Simulation summary

Task: estimate the PBEsol result for the vacancy–C complex (v(Al)–C(i)) in Al2Ti [Cmmm, #65] (vacancy on the 2d Al site, in a hole beside the vacant site, with the a axis shorter than b) (remark: not checked against measurements; probably only metastable against splitting into two defects).
Answer: formation energy relative to that of C's most stable site (extreme Al-rich limit, where a native defect costs no energy) 2.45 eV, formation energy relative to that of C's most stable site (extreme Ti-rich limit, where a native defect costs no energy) 1.72 eV and formation energy relative to that of C's most stable site (chemical potentials midway between their two extremes) 2.08 eV

Q: What does PBEsol give for the vacancy–C complex (v(Si)–C(i)) in PdSi [Pnma, #62] (remark: not checked against measurements; a lower pair with a displaced host atom isn't counted; only metastable, as the same atoms are lower as a pair)?
A: The formation energy relative to that of C's most stable site (extreme Pd-rich limit, where a native defect costs no energy) is 0.24 eV, the formation energy relative to that of C's most stable site (extreme Si-rich limit, where a native defect costs no energy) is 3.45 eV and the formation energy relative to that of C's most stable site (chemical potentials midway between their two extremes) is 1.85 eV.

Task: estimate the r2SCAN result for the vacancy–C complex (v(Rh)–C(i)) in Rh2Si [Pnma, #62] (Rh vacancy at Wyckoff 4c, nearest Si neighbor at 2.47 Å) (remark: not checked against measurements).
Answer: formation energy relative to that of C's most stable site (extreme Rh-rich limit, where a native defect costs no energy) 2.99 eV, formation energy relative to that of C's most stable site (extreme Si-rich limit, where a native defect costs no energy) 0.00 eV and formation energy relative to that of C's most stable site (chemical potentials midway between their two extremes) 0.89 eV

Task: estimate the PBEsol result for the vacancy–C complex (v(Ti)–C(i)) in Ti5Si3 [P63/mcm, #193] (Ti vacancy on the 4d site) (remark: not checked against measurements; a lower pair with a displaced host atom isn't counted; only metastable, as the same atoms are lower as a pair).
Answer: formation energy relative to that of C's most stable site (extreme Ti-rich limit, where a native defect costs no energy) 6.74 eV, formation energy relative to that of C's most stable site (extreme Si-rich limit, where a native defect costs no energy) 5.32 eV and formation energy relative to that of C's most stable site (chemical potentials midway between their two extremes) 6.03 eV

Q: What does PBEsol give for the vacancy–C complex (v(Ru)–C(i)) in RuSi [Pm-3m, #221] (remark: not checked against measurements)?
A: The formation energy relative to that of C's most stable site (extreme Ru-rich limit, where a native defect costs no energy) is 1.56 eV, the formation energy relative to that of C's most stable site (extreme Si-rich limit, where a native defect costs no energy) is 0.00 eV and the formation energy relative to that of C's most stable site (chemical potentials midway between their two extremes) is 0.01 eV.